Computed values

Compound & Symmetry & System & Method & Remark & Result \\
\hline
BaAgI3 & C2/m, no. 12 & (001) slab, 20.3-Å-thick slab & r2SCAN+D4 & - & CBM depth below vacuum 2.2 eV \\
NbMo2Al8 & C2/m, no. 12 & - & SevenNet-0 (machine-learned potential) & - & lowest Γ-point phonon frequency excluding acoustic modes (imaginary reported as negative) 79.33 cm⁻¹ \\
CaPd4Al6 & P-6m2 & Pt substituting for Pd (9-fold site), 1 in 12 & WC & - & electronic density of states near the Fermi level (within about 0.4 eV) 0.349 states/eV per atom \\
KAsS3 & P2_1, no. 4 & neutral point defect V_As, relative to the pure elements, supercell of 30 atoms & PET-OMat-S (machine-learned potential) & - & formation energy E_f 1.7 eV \\
Y2PbTe4 & P-1, no. 2 & neutral point defect H_i, relative to the pure elements, supercell of 35 atoms & DFT (r2SCAN) & doubtful: it includes the strain energy of another functional's geometry & formation energy E_f 1.5 eV \\
ZrAgAl & P-6m2, no. 187 & (11-20) slab, 11.2-Å-thick slab & DFT (r2SCAN) & - & work function 4.3 eV \\
K2Ag2TiSe4 & C222 & - & DD-RSH-CAM & - & theoretical largest energy gap near the Fermi level 2.899 eV; theoretical energy of the lowest unoccupied state relative to the highest occupied state 2.899 eV \\
FeIr2Rh & I-4m2 & - & DFT (r2SCAN) & - & net spin moment 0.9 μB/atom \\